Cd2STe (P4/mmm) was studied in r2SCAN meta-GGA, where its formation energy from the elements equals -0.45 eV atom⁻¹.
ordered Zr0.5Ti0.5B (No. 14) was studied in OFR2 (remark: doubtful: it includes the strain energy of another functional's geometry), where its formation energy from the elements equals -0.75 eV atom⁻¹.
Within DFT-LDA, CsLiCdSe2 (No. 8) (remark: doubtful: it includes the strain energy of another functional's geometry) is found to have a formation energy from the elements of -1.03 eV atom⁻¹.
Sr5Mn5O13 (No. 83) was studied in HSE06 hybrid DFT (remark: not the ground state; doubtful: it includes the strain energy of another functional's geometry), where its formation energy from the elements equals -2.37 eV atom⁻¹.
Within PET-MAD-S 1.6 (machine-learned potential), Ti3ZrNb2GeSi2 (No. 38) is found to have a formation energy from the elements of -0.73 eV atom⁻¹.
Within MS0, Hf2Mo (C2/m) (remark: doubtful: it includes the strain energy of another functional's geometry) is found to have a formation energy from the elements of -0.05 eV atom⁻¹.
Within SevenNet-l3i5 (machine-learned potential), WNiGa (No. 65) (remark: doubtful: it relaxed to a cell whose proportions differ from the given one's by over 8%) is found to have a formation energy from the elements of -0.02 eV atom⁻¹.
Y2CN2O2 (No. 164) was studied in DFT (PBEsol), where its formation energy from the elements equals -2.29 eV atom⁻¹.
Within r²SCAN-L, Pt2Pb3Se3Te2 (R-3m) (remark: doubtful: it includes the strain energy of another functional's geometry) is found to have a formation energy from the elements of -0.24 eV atom⁻¹.
Within SCAN+rVV10, TiNb2Si2 (No. 127) (remark: doubtful: it includes the strain energy of another functional's geometry) is found to have a formation energy from the elements of -0.80 eV atom⁻¹.
Within DFT-LDA, C5H8Te3 (No. 15) (remark: doubtful: it includes the strain energy of another functional's geometry) is found to have a formation energy from the elements of 0.12 eV atom⁻¹.
CuAl6Sb2 (P-62m) was studied in r2SCAN meta-GGA, where its formation energy from the elements equals 0.15 eV atom⁻¹.
PbFBr (No. 63) (initial symmetry P21/m) was studied in r²SCAN+rVV10, where its formation energy from the elements equals -1.90 eV atom⁻¹.
When CaO (Fm-3m) is measured, the formation enthalpy is -635.09 kJ/mol. Within RPA@r²SCAN, CsCl-type CaO is found to have a formation energy from the elements of -2.73 eV atom⁻¹.
Within rSCAN, NaAgMnH6 (F-43m) (remark: doubtful: it includes the strain energy of another functional's geometry) is found to have a formation energy from the elements of 0.06 eV atom⁻¹.
Within r²SCAN+D3(BJ), C14H10N4S4 (No. 12) is found to have a formation energy from the elements of 0.09 eV atom⁻¹.
Within SevenNet-l3i5 (machine-learned potential), PdNiSb4 (No. 123) is found to have a formation energy from the elements of -0.16 eV atom⁻¹.
Mg3AuIn2 (No. 123) was studied in DFT (PBEsol), where its formation energy from the elements equals -0.29 eV atom⁻¹.
Ba2CoAgN (No. 123) was studied in MACE-MPA-0 (machine-learned potential), where its formation energy from the elements equals -0.30 eV atom⁻¹.
ordered Cd0.5Hg0.5S0.25Se0.5Te0.25 (No. 38) was studied in r2SCAN meta-GGA, where its formation energy from the elements equals -0.44 eV atom⁻¹.
Within r²SCAN+D3(BJ), InGaCdO4 (No. 160) is found to have a formation energy from the elements of -1.75 eV atom⁻¹.
Within r²SCAN+rVV10, ordered PtS0.5Se0.5Te (No. 160) is found to have a formation energy from the elements of -0.05 eV atom⁻¹.
Ni3B2 (No. 71) was studied in PET-OMat-S (machine-learned potential), where its formation energy from the elements equals -0.21 eV atom⁻¹.
TiTaNiAl5 (P4/mmm) was studied in DFT (PBEsol), where its formation energy from the elements equals -0.26 eV atom⁻¹.